HSE06 gives Yb6LuScO2 [Fm-3m] an enthalpy of formation of -0.86 eV atom⁻¹.

N12 gives ZnNiBa [P6₃/mmc, No. 194] a computed VBM–CBM gap of 0.00 eV.